Calculated properties

[LDA] intermetallic Co3Zn (P-6m2): magnetic moment = 1.02 μB per atom
[PET-OMat-S (machine-learned potential)] (010)-oriented intermetallic W3Mo2Ni surface (Amm2), 8.1 Å film: surface energy = 3.09 J/m²
[r²SCAN] sodium gallium oxide NaGaO2 (I-42d), (110)-oriented surface, 3.7 Å film: surface energy = 0.80 J/m²
[BEEF-vdW] (10-11)-oriented corundum-type V2O3 surface (R-3c), 4.0 Å film: magnetic moment = 0.40 μB per atom